Crystal, System, Functional, Remark, Result
gas-phase formation of Al(CH₃)₂I and CH₄ from Al(CH₃)₃ and HI by protonolysis, -, ωB97X-D3(BJ), -, activation entropy ΔS‡ at 298 K and 1 bar for the singlet pathway from isolated reactants -144.6 J/(mol K); zero-point energy of the singlet transition state relative to the separated reactants 4.0 kJ/mol
gas-phase reaction WCl5 + Si(OH)(CH3)(OSiH3)2 → W(OSi(CH3)(OSiH3)2)Cl4 + HCl, second reactant: a molecular model of a silanol beside a methyl; surface modeled: a low-k organosilicate, ωB97X-D3(BJ), -, molar activation entropy from infinitely separated reactants along the doublet reaction path at 1 bar and 298 K -214.4 J/(mol K); zero-point energy correction to the activation enthalpy from separated reactants (doublet pathway) -6.6 kJ/mol
gas-phase protolysis Rh(EtCp)(CO)2 + HI → RhI(CO)2 + EtCpH, EtCpH: 1-ethylcyclopentadiene, ωB97X-D3(BJ), -, activation entropy ΔS‡ at 298 K and 1 bar for the singlet pathway from isolated reactants -150.5 J/(mol K); zero-point energy of the singlet transition state relative to the separated reactants -1.2 kJ/mol
the gas-phase ligand exchange GeCl4 + Al(CH3)3 → GeCl3CH3 + Al(CH3)2Cl, -, ωB97X-D3(BJ), -, activation entropy ΔS‡ at 298 K and 1 bar for the singlet pathway from isolated reactants -180.7 J/(mol K); zero-point energy of the singlet transition state relative to the separated reactants 8.5 kJ/mol
the gas-phase abstraction Rh(acac)(cod) + OH → Rh(cyclo[CH2CH2CHCHCH2CHCHCH])(acac) + H2O, "acac: acetylacetonate, cod: 1,5-cyclooctadiene", ωB97X-D3(BJ), -, molar activation entropy from infinitely separated reactants along the doublet reaction path at 1 bar and 298 K -147.9 J/(mol K); zero-point energy correction to the activation enthalpy from separated reactants (doublet pathway) -2.0 kJ/mol
gas-phase reaction MoO2Br2 + Si(OH)2(OSiH3)2 → MoO2(OSi(OH)(OSiH3)2)Br + HBr, second reactant: a molecular model of a geminal silanol; surface modeled: silica, ωB97X-D3(BJ), "another of the model's groups binds in the highest saddle, which may lie too low", activation entropy ΔS‡ at 298 K and 1 bar for the singlet pathway from isolated reactants -217.5 J/(mol K); zero-point energy of the singlet transition state relative to the separated reactants -7.8 kJ/mol
gas-phase formation of MoOClF₃ and HF from MoOF₄ and HCl by protonolysis, -, ωB97X-D3(BJ), -, activation entropy ΔS‡ at 298 K and 1 bar for the singlet pathway from isolated reactants -142.2 J/(mol K); zero-point energy of the singlet transition state relative to the separated reactants 2.3 kJ/mol
gas-phase reaction SiCl3(CH2CH2CH3) + Si(OH)(OSiH3)3 → SiCl2(OH)(CH2CH2CH3) + SiCl(OSiH3)3, second reactant: a molecular model of a lone silanol; surface modeled: silica, ωB97X-D3(BJ), -, activation entropy ΔS‡ at 298 K and 1 bar for the singlet pathway from isolated reactants -244.3 J/(mol K); zero-point energy of the singlet transition state relative to the separated reactants 9.4 kJ/mol
gas-phase ligand exchange NbH3Cp2 + Al(CH3)3 → NbH2(CH3)Cp2 + AlH(CH3)2, -, ωB97X-D3(BJ), -, activation entropy ΔS‡ at 298 K and 1 bar for the singlet pathway from isolated reactants -191.4 J/(mol K); zero-point energy of the singlet transition state relative to the separated reactants 6.9 kJ/mol
the gas-phase reaction MoCl5 + SiH(OSiH3)3 → Mo(Si(OSiH3)3)Cl4 + HCl, second reactant: a molecular model of a hydride; surface modeled: silica, ωB97X-D3(BJ), "another of the model's groups binds in the highest saddle, which may lie too low", molar activation entropy from infinitely separated reactants along the doublet reaction path at 1 bar and 298 K -212.7 J/(mol K); zero-point energy correction to the activation enthalpy from separated reactants (doublet pathway) -2.7 kJ/mol
gas-phase silylation MoHCp(CO)3 + SiH4 → Mo(SiH3)Cp(CO)3 + H2, -, ωB97X-D3(BJ), -, activation entropy ΔS‡ at 298 K and 1 bar for the singlet pathway from isolated reactants -130.1 J/(mol K); zero-point energy of the singlet transition state relative to the separated reactants -3.1 kJ/mol
gas-phase reaction Mo(MeCp)(CO)(NO) + SiH3OH → MoH(OSiH3)(MeCp)(CO)(NO), "second reactant: a molecular model of a lone silanol, in its smallest model; surface modeled: silica", ωB97X-D3(BJ), -, activation entropy ΔS‡ at 298 K and 1 bar for the singlet pathway from isolated reactants -181.7 J/(mol K); zero-point energy of the singlet transition state relative to the separated reactants -4.9 kJ/mol